hybrid DFT (HSE06) predicts that a sheet of BiSbSTe2 (two layers, turned 180°, Te over Te) (remark: doubtful) has an electron affinity χ of 5.5 eV.
DFT (r2SCAN) gives Li2TaNbO6 (space group R3) a ΔH<sub>f</sub> of -2.9 eV per atom.